First-principles data

According to PBE+D3(BJ), a free-standing 2D crystal of Sb4Se3Te3 (C2/m) (2 layers) has a mean NN distance of 2.889 Å, a thickness between the outermost atoms of 16.98 Å and a mean spacing of neighbouring layers of 9.730 Å.